First-principles data

compound & symmetry & system & measured & method & remark & result \\
\hline
CoNiPd2 & P-6m2 & - & - & GGA-PBEsol & - & electronic density of states near the Fermi level (within about 0.2 eV) 1.391 states/eV per atom; spin polarisation in the vicinity of the Fermi level -77.56 %; max. atomic spin moment m$_s$ 1.962 Bohr magnetons \\
niggliite (SnPt) & - & - & - & BLYP & - & electronic density of states near the Fermi level (within about 0.2 eV) 0.383 states/eV per atom; mean Fermi speed 9.346 10⁵ m/s \\
La3Si2 & P4/mbm & - & - & LDA & - & electronic density of states near the Fermi level (within about 0.2 eV) 1.142 states/eV per atom \\
ReMoP2 & P63/mmc & - & - & LDA & - & electronic density of states near the Fermi level (within about 0.2 eV) 0.377 states/eV per atom \\
Co$_4$Ag & I4/m & - & - & LDA & - & electronic density of states near the Fermi level (within about 0.2 eV) 0.962 states/eV per atom; spin polarisation in the vicinity of the Fermi level -67.79 %; max. atomic spin moment m$_s$ 1.678 Bohr magnetons \\
AgNb$_5$ & Cmmm & +1.6% uniaxial strain along [001] & - & LDA & - & electronic density of states near the Fermi level (within about 0.2 eV) 0.968 states/eV per atom \\
B2 PdMn & Pm$\bar{3}$m & -3% biaxial strain in the (111) plane & unstrained PdMn (P4/mmm): ordered moment 4.4 μB (for Mn, neutron diffraction) & HSE & not the ground state & electronic density of states near the Fermi level (within about 0.2 eV) 0.451 states/eV per atom; spin polarisation in the vicinity of the Fermi level -40.34 %; max. atomic spin moment m$_s$ 4.444 Bohr magnetons; strain energy 22.73 meV atom⁻¹; average in-plane stress (σ$_{xx}$ + σ$_{yy}$)/2 (tensile > 0) -7.577 GPa \\
CoUP$_2$ & P4/nmm & - & - & r²SCAN & - & electronic density of states near the Fermi level (within about 0.2 eV) 0.731 states/eV per atom; spin polarisation in the vicinity of the Fermi level 68.20 %; max. atomic spin moment m$_s$ 2.033 Bohr magnetons \\
TaNa$_2$Br$_6$ & Fm$\bar{3}$m & - & - & GGA-PBEsol & - & electronic density of states near the Fermi level (within about 0.2 eV) 0.789 states/eV per atom \\
VSb$_3$N$_5$ & Cm & - & - & r²SCAN & - & electronic density of states near the Fermi level (within about 0.2 eV) 0.234 states/eV per atom \\
CuPd$_6$Fe & P4/mmm & - & - & r²SCAN & - & electronic density of states near the Fermi level (within about 0.2 eV) 0.864 states/eV per atom; spin polarisation in the vicinity of the Fermi level -39.96 %; max. atomic spin moment m$_s$ 3.559 Bohr magnetons; μ$_{orb}$ of the most magnetic element 0.068 Bohr magnetons \\
Lu4ScIn5 & P4/mmm & - & - & LDA (VWN) & - & electronic density of states near the Fermi level (within about 0.2 eV) 0.832 states/eV per atom \\
FeBa$_4$ & Pm$\bar{3}$m & - & - & HSE & - & electronic density of states near the Fermi level (within about 0.2 eV) 0.585 states/eV per atom; spin polarisation in the vicinity of the Fermi level -11.28 %; c$_{11}$ 6.93 GPa; c$_{12}$ 19.37 GPa; c$_{44}$ 9.48 GPa; max. atomic spin moment m$_s$ 3.088 Bohr magnetons \\
Au2In2C3 & R3m & - & - & WC & doubtful: the average over energy may be far from the value at the Fermi level itself, and can even change the other way & electronic density of states near the Fermi level (within about 0.2 eV) 0.376 states/eV per atom \\
RbEuSe2 & R-3m & - & - & MVS & - & electronic density of states near the Fermi level (within about 0.2 eV) 0.601 states/eV per atom; mean Fermi speed 1.547 10⁵ m/s; spin polarisation in the vicinity of the Fermi level 98.97 %; max. atomic spin moment m$_s$ 6.199 Bohr magnetons \\
Ir$_2$NiGe$_2$ & P4/mbm & at 5 GPa & - & LDA & - & electronic density of states near the Fermi level (within about 0.2 eV) 0.497 states/eV per atom \\
IrFeTi$_2$ & P4/mmm & - & - & WC & - & electronic density of states near the Fermi level (within about 0.2 eV) 0.724 states/eV per atom; mean Fermi speed 3.343 10⁵ m/s; spin polarisation in the vicinity of the Fermi level 38.70 %; max. atomic spin moment m$_s$ 0.987 Bohr magnetons \\
Al$_5$CoPt$_4$ & P4/mmm & - & - & r²SCAN & - & electronic density of states near the Fermi level (within about 0.2 eV) 0.311 states/eV per atom; spin polarisation in the vicinity of the Fermi level 5.34 %; max. atomic spin moment m$_s$ 1.050 Bohr magnetons \\
Sn$_2$Cu$_2$U & P4/nmm & - & - & PBEsol+SOC & - & electronic density of states near the Fermi level (within about 0.2 eV) 1.529 states/eV per atom; max. atomic spin moment m$_s$ 1.962 Bohr magnetons; magnitude of the largest atomic orbital magnetic moment 3.380 Bohr magnetons \\
ZnCo$_3$Ca$_2$ & R$\bar{3}$m & on the lattice of Ca2Rh3Zn & - & GGA-PBEsol & - & electronic density of states near the Fermi level (within about 0.2 eV) 0.934 states/eV per atom; spin polarisation in the vicinity of the Fermi level -62.75 %; max. atomic spin moment m$_s$ 1.295 Bohr magnetons \\
Zn$_3$SnSe$_4$ & I4/mmm & - & - & r²SCAN & - & electronic density of states near the Fermi level (within about 0.2 eV) 0.207 states/eV per atom \\
Al$_2$Ir$_3$Mn & P$\bar{3}$m1 & at 20 GPa & - & mBEEF & - & electronic density of states near the Fermi level (within about 0.2 eV) 0.307 states/eV per atom; spin polarisation in the vicinity of the Fermi level 74.15 %; max. atomic spin moment m$_s$ 3.607 Bohr magnetons \\
La4Rh4InPb & C2/m & on the lattice of La4Rh4InGa & - & optPBE-vdW & - & electronic density of states near the Fermi level (within about 0.2 eV) 0.846 states/eV per atom \\
SnTa$_4$C$_2$Se & P$\bar{6}$m2 & +1.5% uniaxial strain along [1-100] & - & r²SCAN & - & electronic density of states near the Fermi level (within about 0.2 eV) 0.350 states/eV per atom; uniaxial stress (tension positive) 2.377 GPa \\